Within HSE, P on the Hf site (P_Hf) in amorphous HfSiO (atomic ratio Hf:Si:O = 16.7:16.7:66.7) (mean over sites) (remark: this method failed its lab check; a learned potential made the glass) is found to have a (+/0) charge transition level above the VBM of 4.77 eV, a (+/0) charge transition level below the CBM of 1.17 eV, a (0/-) charge transition level above the VBM of 2.74 eV, a (0/-) charge transition level below the CBM of 3.20 eV, a (+/-) charge transition level above the VBM of 3.75 eV and a (+/-) charge transition level below the CBM of 2.19 eV.
amorphous SiC (atomic ratio Si:C = 42:58, 2.608 g/cm3) was studied in r²SCAN+rVV10 (remark: a learned potential made the glass; this method failed its lab check; its conductivities tend to be low), where its Allen-Feldman thermal conductivity at 600 K equals 1.43 W m-1 K-1.
Within r²SCAN+rVV10, amorphous SiC (2.539 g/cm3) (remark: a learned potential made the glass; the glass is under strong stress) is found to have a pressure P of -12.7 GPa.
Within r²SCAN+rVV10, amorphous Si64B36 oxide (remark: a learned potential made the glass) is found to have a v_L of 5.01 km s⁻¹ and a transverse sound velocity of 2.92 km s⁻¹.